Computed values

formula, case, functional, remark, result
Si-terminated hexagonal MoSi₂(101̄1) surface with one Si atom 4.5 Å below it replaced by Sn, -, r²SCAN+rVV10 on rescaled rev-vdW-DF2 geometries, the same calculation in rev-vdW-DF2 missed its lab check on pure metals, ΔE_sub for host + α-Sn(s) → Sn-substituted host + Si(s) 2.11 eV
W_Ti defect at a depth of 1.3 Å in Si-terminated C49-TiSi₂(021), a < c < b setting, BEEF-vdW on rescaled rev-vdW-DF2 geometries, the same calculation in rev-vdW-DF2 missed its lab check on pure metals; the real surface would probably be partly covered by its own adatoms, "E_sub (W replacing Ti, solid W and Ti as references) 1.23 eV; segregation energy ΔE_seg referenced to a like site 4.5 Å beneath the surface (negative values favour this site) -0.24 eV"
As in place of one Ru atom 4.4 Å below the Ru(10-11) surface, -, BEEF-vdW on rescaled rev-vdW-DF2 geometries, the same calculation in rev-vdW-DF2 missed its lab check on pure metals, ΔE for host + AsH₃(g) → host with As in place of one Ru + 3/2 H₂(g) + Ru(s) 0.02 eV
TiSi(210) slab with one Sb atom substituted at the Si site 3.4 Å below its Si/Ti-terminated surface, axes b < c < a, BEEF-vdW on rescaled rev-vdW-DF2 geometries, the same calculation in rev-vdW-DF2 missed its lab check on pure metals, ΔE for host + SbH₃(g) → host with Sb in place of one Si + 3/2 H₂(g) + Si(s) 0.76 eV; segregation energy ΔE_seg referenced to a like site 5.0 Å beneath the surface (negative values favour this site) 0.08 eV
Ta substituting for one N atom 2.1 Å below the (100) surface of TiN, Ta moves off-site on relaxation, r²SCAN+rVV10 on rescaled rev-vdW-DF2 geometries, "the same calculation in rev-vdW-DF2 missed its lab check on pure metals; metastable, as a structure with a displaced host atom lies over 1 eV lower", "substitution energy E_sub, Ta on N site, μ_Ta = μ(bulk Ta), μ_N = μ(NH₃, gas) − 3/2 μ(H₂) 12.25 eV; segregation energy ΔE_seg referenced to a like site 4.3 Å beneath the surface (negative values favour this site) 0.28 eV"
Zn substituted for one Ta atom 0.9 Å beneath the N-terminated (101̄1) surface of ε-TaN, -, BEEF-vdW on rescaled rev-vdW-DF2 geometries, the same calculation in rev-vdW-DF2 missed its lab check on pure metals, "E_sub (Zn replacing Ta, solid Zn and Ta as references) 1.93 eV; segregation energy ΔE_seg referenced to a like site 3.3 Å beneath the surface (negative values favour this site) -1.43 eV"
In-substituted CoSi₂(110) (one Co replaced in the terminating Co/Si plane), In moves off-site on relaxation, RPBE on rescaled rev-vdW-DF2 geometries, the same calculation in rev-vdW-DF2 missed its lab check on pure metals, In_Co defect formation energy with chemical potentials from gas-phase InH₃ minus 3/2 H₂ for In and the ferromagnetic elemental solid for Co -0.93 eV; segregation energy ΔE_seg referenced to a like site 3.8 Å beneath the surface (negative values favour this site) -3.02 eV